- CsLa2CuSe6 in C2/m: r2SCAN enthalpy of formation -1.50 eV/atom
- cubic Hf$_{3}$N$_{4}$ in I$\bar{4}$3d: PBE enthalpy of formation -1.51 eV/atom
- MgAl2Se4 in P-3m1: HSEsol enthalpy of formation -1.10 eV/atom
- Cs4PtCN2 in Cm: r2SCAN enthalpy of formation -0.36 eV/atom
- fluorite-type GdH$_{2}$: PBE enthalpy of formation -0.67 eV/atom; vs lab value: formation enthalpy -45.5 kcal/mol (298 K)
- monoclinic Ti$_{5}$O$_{7}$Cl$_{6}$ in C2: r2SCAN enthalpy of formation -2.64 eV/atom
- monoclinic TlNi(CN)$_{3}$ in C2, NM calculation: r2SCAN enthalpy of formation 0.24 eV/atom
- monoclinic Ca$_{3}$MgCo$_{2}$Ni$_{6}$ intermetallic in Pm: PBE enthalpy of formation -0.11 eV/atom
- tetragonal beryllium gallium sulfide (BeGa$_{2}$S$_{4}$) in I$\bar{4}$: r2SCAN enthalpy of formation -0.94 eV/atom
- tetragonal YCo$_{2}$Ga$_{5}$ intermetallic in P4/mmm: r2SCAN enthalpy of formation -0.32 eV/atom
- KGeI3 in P21/m: r2SCAN+rVV10 enthalpy of formation -0.83 eV/atom
- tetragonal manganese mercury antimonide (Mn$_{2}$HgSb$_{2}$) in I4/mmm: r2SCAN enthalpy of formation -0.01 eV/atom